Computed values

BaLa4In5 [P4/mmm] by r2SCAN → wavelength at the reflectance minimum 660 nm, reflectivity at the dip wavelength 59 %